DFT results

* orthorhombic AlC2Ga3O2 in Fmm2: hybrid DFT (HSE06) cell volume per atom 11.9 Å3/atom
* trigonal Al2C4TaTi5 in P-3m1: DFT-PBEsol formation energy per atom -0.83 eV per atom